Calculated properties

| crystal | space group | functional | ΔE_mix vs. I4/mmm Cs₂YbCl₄ and I4/mmm Cs₂YbBr₄ [meV/atom] |
|---|---|---|---|
| orthorhombic YbCs₂BrCl₃ | Immm | LAK | 25 |